Simulation summary

* fluorinated monoclinic HfO2(001), with 7.6 bridging F per nm², surface Hf atom (bonded to 4 O and 2 F, and to O of the adsorbate; 1.0 Å below the adsorbate-free surface's top heavy atom) beside intact adsorbed EtOH, coverage 0.95 per nm²: r2SCAN on r2SCAN+rVV10 geometries (remark: one of several forms of this termination; the surface is metastable, as it has a lower form) atoms-in-molecules (AIM) charge on Hf in the ground state 2.67 e, Hf Bader charge (core-hole state, incl. hole charge) 2.85 e
* reaction Ni(Me-amd)2(g) + 4 AlH3(N(CH3)3)(g) → NiAl3(s) + AlH2(Me-amd)(g) + CH3NC(CH3)NCH2(g) + 4 N(CH3)3(g) + 11/2 H2(g), Me-amd: N,N'-dimethylacetamidinate: rev-vdW-DF2 (remark: this method missed its lab check, putting depositions too far uphill) ΔE_rxn (electronic) -1.78 eV, thermodynamic driving force as ΔG of reaction at 200 °C, each gas at 1 bar -6.06 eV, thermodynamic driving force as ΔG of reaction at 300 °C, each gas at 1 bar -6.86 eV, thermodynamic driving force as ΔG of reaction at 400 °C, each gas at 1 bar -7.67 eV